DFT results

Formula; Space group; Method; Bulk modulus [GPa]
InGa₃PNSb₂; Pmm2, orthorhombic; PET-OMAD-S (machine-learned potential); 70
KVSe₂; P6₃/mmc, hexagonal; DFT (LDA); 68